We ran r²SCAN+rVV10 on a surface Cl atom (bonded to Cl and Ti; 0.2 Å above the adsorbate-free surface's top heavy atom) beside reacted F2 (split into 2 × F (on Ti)) on chlorinated rutile TiO2(110), with 2.6 terminal Cl and 2.6 bridging Cl per nm² (coverage 0.87 per nm²) (remark: other products may be lower) and found that its bond length d(Cl-Cl) is 2.11 angstrom and its internuclear distance of the chlorine-titanium bond is 2.93 angstrom.